Task: estimate the r2SCAN result for the cubic BaKP (110) surface [No. 216].
Answer: surface energy 0.40 J/m2

Task: estimate the r2SCAN result for KYMnWO6 [P21].
Answer: net moment 0.00 μB/atom

Q: What does r2SCAN give for tetragonal BeTe4Zn3 [No. 121]?
A: The energy of formation is -0.54 eV/atom.

Q: What does HSE06 give for orthorhombic MgO3V [No. 63]?
A: The computed band gap is 4.20 eV.

Q: What does r2SCAN give for NiAs-type MnSb [P63/mmc] (species: H2O O2)?
A: The energy given off on taking up H2O is 0.86 eV per molecule, the mass that the first step takes up as H2O is 10.2 %, the energy given off on taking up O2 is 6.70 eV per molecule and the mass that the first step takes up as O2 is 9.1 %.

Q: What does r2SCAN+DMFT at 600 K with a fixed double counting, paramagnetic give for hexagonal Co3Ni [No. 194]?
A: The paramagnet's gap by DMFT is 0.0 eV, the largest instantaneous local moment along one axis by DMFT is 1.58 μB and the paramagnet's largest lasting local moment along one axis by DMFT is 0.76 μB.

Task: estimate the r2SCAN result for the (201) surface of Ca3MgO4 [Cmmm].
Answer: surface energy 0.75 J/m2

Q: What does r2SCAN+U give for triclinic Bi4Fe3MnO12 [No. 1]?
A: The energy of formation is -1.56 eV/atom.

Q: What does r2SCAN give for MgGa2SnN4 [I-42m]?
A: The volume is 12.6 Å³/atom.

Q: What does HSE06 give for orthorhombic AlGaO4Zn [No. 74]?
A: The bulk modulus in HSE06 is 203 GPa, the shear modulus in HSE06 is 99 GPa and the Young's modulus in HSE06 is 255 GPa.

Task: estimate the HSE06 result for Ra2HBr2F [P4/nmm].
Answer: computed band gap 4.81 eV

Task: estimate the DFT (HSE06) result for tetragonal CuO6Sr2Te [No. 87].
Answer: band gap of the HSE06 run from which G0W0 starts 3.54 eV

Q: What does r2SCAN+rVV10 give for Ba4BeSi2N6 [Fddd] (no spin)?
A: The volume is 16.6 Å³/atom.

Task: estimate the r2SCAN result for ScTiP [P4/nmm] (no spin).
Answer: bulk modulus 127 GPa

Task: estimate the G₀W₀@r2SCAN (with r2SCAN's spin-orbit coupling added) result for LiAl2Te3I [Cm].
Answer: computed least direct gap by G0W0 with spin-orbit coupling 3.34 eV and computed excess of the least direct gap over the band gap by G0W0 with spin-orbit coupling 0.03 eV

Task: estimate the HSE06 result for hexagonal KMgP [No. 194].
Answer: computed least direct gap 1.79 eV